- amorphous SiO2 with 4.1 F per nm², etch step (*O)SiF3 + COF2(g) → *OCOF + SiF4(g) (COF2 breaking the last Si-O back bond; once the site has reacted with 2 HF), at the Si that starts bonded to F at 1.56, F at 1.57, F at 1.57 and O at 1.60 Å, whose 1.60 Å bond breaks, 1.45 nm² cell: r2SCAN+rVV10 (remark: one patch of a glass that a learned potential made; one site of one small amorphous model; the surface is metastable, as it has a lower form) zero-point energy correction to the barrier relative to the adsorbed reactant -0.01 eV, ΔE_ZPE of the transition state vs. separated reactants 0.02 eV, ZPE(adsorbed reactant state) − ZPE(separated reactants) 0.03 eV, ΔE_ZPE (separated reactants → separated products) 0.01 eV
- bare Ta(110) surface, reaction NH2* → NH* + H* (ligand's decomposition on a metal; following NH3 → NH2* + H), periodic surface cell, 1.23 nm²: r2SCAN+rVV10 ZPVE correction to the activation barrier -0.10 eV, ZPE correction to the reaction energy -0.08 eV
- NiCl2 surface with (10-14) orientation, ligand transfer Cl* + HBr → Br* + HCl, which hands Br to a top Ni atom (originally bonded to 5 Cl), 1.44 nm^2 surface supercell: r2SCAN+rVV10 (remark: the saddle may be that of another motion) ZPE correction to the activation energy from the adsorbed state 0.00 eV, ZPVE correction to the saddle-point energy relative to isolated reactants 0.03 eV
- clean InAs (110), reaction H2Se(g) → SeH* + H* (dissociative adsorption; SeH goes to the In atom and H to the As atom) at two bonded surface atoms (bare In and bare As), periodic surface cell, 1.57 nm²: r2SCAN+rVV10 ZPE correction to the activation barrier, relative to the adsorbed state -0.07 eV, ΔE_ZPE of the TS with respect to the separated reactants -0.03 eV, change in the pre-reaction adsorption energy on including ZPE 0.04 eV, zero-point energy correction to the reaction energy from the separated reactants to the product 0.04 eV
- amorphous AlOF, ligand transfer F* + Zn(CH3)2 → CH3* + ZnF(CH3), which hands CH3 to a top Al atom (originally bonded to 4 F and 2 O), 1.39 nm^2 surface supercell: r2SCAN+rVV10 (remark: one site of one small amorphous model; the starting site has a lower form) ZPE correction to the activation energy from the adsorbed state -0.01 eV, ZPVE correction to the saddle-point energy relative to isolated reactants 0.07 eV, ZPE contribution to the adsorption energy of the unreacted adsorbed state 0.07 eV, ZPVE correction to ΔE_rxn (separated products relative to separated reactants) 0.04 eV
- hydroxylated anatase TiO2(001), with 4.7 terminal OH per nm², reaction O-H* + Ti(C5Me5)(OMe)3 → O-Ti(OMe)3* + C5Me5H (first ligand exchange), 1.28 nm² cell: r2SCAN+rVV10 ZPE correction to the activation barrier, relative to the adsorbed state -0.11 eV, ΔE_ZPE of the TS with respect to the separated reactants -0.11 eV, change in the pre-reaction adsorption energy on including ZPE 0.00 eV, ZPE(separated products) − ZPE(separated reactants) 0.04 eV
- otherwise hydrogen-covered silicon (110) surface, reaction SiH2Cl2(g) → SiH2Cl* + Cl* (dissociative adsorption) at two top atoms that face each other across a trough (bare Si and bare Si), periodic surface cell, 1.25 nm²: r2SCAN+rVV10 ZPE correction to the activation barrier, relative to the adsorbed state -0.01 eV, ΔE_ZPE of the TS with respect to the separated reactants 0.00 eV, change in the pre-reaction adsorption energy on including ZPE 0.01 eV, zero-point energy correction to the reaction energy from the separated reactants to the product 0.04 eV
- HfF4 surface with (-111) orientation, ligand transfer F* + Si(CH3)4 → CH3* + SiF(CH3)3, which hands CH3 to a top Hf atom (originally bonded to 6 F), 1.78 nm^2 surface supercell: r2SCAN+rVV10 ZPE correction to the activation energy from the adsorbed state -0.03 eV, ZPVE correction to the saddle-point energy relative to isolated reactants 0.00 eV, ZPE contribution to the adsorption energy of the unreacted adsorbed state 0.03 eV, ZPVE correction to ΔE_rxn (separated products relative to separated reactants) -0.05 eV
- Ti(0001) at a terrace loading of 3.4 Cl/nm², etch step *TiCl3 + *Cl → TiCl4(g) (the Ti is an adatom, and takes Cl from the terrace), 1.19 nm^2 surface supercell: r2SCAN+rVV10 (remark: r2SCAN+rVV10's magnetism here may be an artefact; the saddle covers only part of the step) zero-point vibrational energy correction to the activation barrier 0.00 eV
- Si0.5Ge0.5(001)-(2×1) at the Si in-plane lattice parameter (ε = −2.0%), otherwise clean, reaction In(CH3)2* → InCH3* + CH3* (decomposition of an adsorbed fragment; the group's CH3 moves to a surface Si atom that is three or more bonds from its site, and its In atom bonds to a surface Si atom that is two bonds from its site) at the two atoms of one dimer (Si-In(CH3)2 and Si-CH3), periodic surface cell, 2.36 nm²: r2SCAN+rVV10 (remark: one random arrangement of the alloy) zero-point-energy correction to the energy barrier from the initial state of the path -0.02 eV
- H-covered 4H-SiC(0001) with one adatom bound to each topmost Si, etch step (*C)3Si• + BCl3(g) → (*C)3SiCl + BCl2(g) (the dangling bond taking Cl from BCl3), supercell cross-section 0.98 nm²: r2SCAN+rVV10 (remark: on the hexagonally stacked one of this polytype's two terraces) zero-point energy correction to the barrier relative to the adsorbed reactant -0.03 eV, ΔE_ZPE of the transition state vs. separated reactants -0.02 eV, ZPE(adsorbed reactant state) − ZPE(separated reactants) 0 eV, ΔE_ZPE (separated reactants → separated products) -0.03 eV
- hydroxylated monoclinic HfO2(001), with 7.6 bridging OH per nm², reaction O-H* + O-SiH3* → (O)2SiH2* + H2 (later ligand exchange; following O-H* + SiH3(NiPr2) → O-SiH3* + HNiPr2; the grafted Si is bonded to one O of the surface), 1.06 nm² cell: r2SCAN+rVV10 ZPVE correction to the barrier -0.09 eV